Task: estimate the DD-r2SCAN result for a Mo-for-Hf substitution (MoHf) in baddeleyite-type HfO2 (total magnetic moment 2 μB for q = 0 and 3 μB for q = -1).
Answer: configuration coordinate displacement ΔQ for the 0/-1 transition 3.02 amu^½ Å and maximum displacement of any atom between the q = 0 and q = -1 geometries 0.30 Å

Task: estimate the hybrid DFT (HSE06) result for a Cl-for-C substitution (ClC) in 4H-SiC in P63mc (at the h site of C, total magnetic moment 0 μ_B for q = +1 and 1 μ_B for q = 0) (remark: the spin is unsure).
Answer: configuration coordinate displacement ΔQ for the +1/0 transition 1.48 amu^½ Å and maximum displacement of any atom between the q = +1 and q = 0 geometries 0.26 Å